Hf4CN3 (space group C2/m), C2/m order with 42% unlike pairs; SCAN; average DOS within approximately ±0.4 eV of the Fermi level 0.244 states/eV per atom
Ta2WCo9 (space group R3m, No. 160), +1.5% uniaxial strain along [11-20]; r²SCAN+rVV10; average DOS within approximately ±0.4 eV of the Fermi level 0.832 states/eV per atom; E_strain 3.042 meV atom⁻¹; uniaxial normal stress (compression negative) 5.698 GPa